{"formula": "yttrium scandium nitride YSc₂N₃", "sg": "I4/mmm", "case": "ε_biax = -0.75% in the (110) plane", "xc": "DFT-PBEsol", "volume per atom [Å³ per atom]": 12.2}